Computed values

Pm-3m Ba3SnO(100) on P6/mmm ZrB2(11-20), fit 2 / r2SCAN+rVV10 / work of interfacial separation: 2.17 J m-2 / shortest nearest-neighbor distance across the interface: 2.18 Å / work function of the film minus that of the substrate: -1.51 eV
Ag(111) grown on MgO2H2(0001) / r2SCAN+rVV10 (remark: this method failed a lab check: work of separation) / work of interfacial separation: 0.408 J m-2